Calculated properties

In$_{4}$AsP$_{3}$ in #215; MACE-MPA-0 (machine-learned potential); polycrystalline shear wave velocity 2.353 km/s; elastic-constant Debye temperature T$_{D}$ 260.3 K
MgCd$_{2}$HgSe$_{4}$ (010) in #8, 10.7 Å thick film; PBEsol; electron affinity (EA) 4.47 eV